At the r2SCAN-L level, Co$_2$LiSi in Fm$\bar{3}$m shows a density of states N(E) averaged over approximately E$_F$ ± 0.2 eV of 0.457 states/eV per atom and a Fermi-surface average of v$_F$ of 4.639 10⁵ m/s.